{"formula": "CuP4S3Br", "sg": "P-1", "xc": "r2SCAN+rVV10", "average Bader charge of Cu [e]": 0.47, "average Bader charge of P [e]": 0.49, "average Bader charge of S [e]": -0.62, "average Bader charge of Br [e]": -0.55}
{"formula": "cubic HfZrMoPd", "sg": "F-43m", "xc": "r2SCAN", "average Bader charge of Hf [e]": 1.30, "average Bader charge of Zr [e]": 1.37, "average Bader charge of Mo [e]": -1.15, "average Bader charge of Pd [e]": -1.51}